Compound, Symmetry, System, Method, Result
lutetium indium oxide (Lu7InO12), Pm, using the Sc7InO12 cell parameters, r2SCAN0, computed energy gap 5.62 eV
platinum gallium phosphide (Pt5GaP), P4/mmm, uniaxial strain ∥ [110]: -3%, SevenNet-l3i5 (machine-learned potential), lowest q = 0 optical phonon frequency ν_opt (minus sign if imaginary) 52.35 cm-1
Al2PSb, P3m1, at 2 GPa, PBE0, computed energy gap 1.63 eV
aluminum vanadium oxide (AlVO4), F-43m, "(001) in-plane biaxial strain of +2%, no out-of-plane cell relaxation", LDA, "strain energy 10.52 meV per atom; average in-plane normal stress (+ tensile, − compressive) 3.937 GPa"
Li4CuNBrCl, Imm2, (010) in-plane biaxial strain of +0.5%, PET-OMat-S+D3(BJ) (machine-learned potential), V/N 15.6 Å3/atom
MgLu2HfO6, R-3, -, HISS, computed lowest direct bandgap 6.903 eV
Rb2Ga2Br5Cl, P1, -, r2SCAN+D3(BJ)-ATM, electron effective mass 0.77 mₑ
Sn5Ge4Si3, P3m1, -, HSEsol, computed energy gap 0.00 eV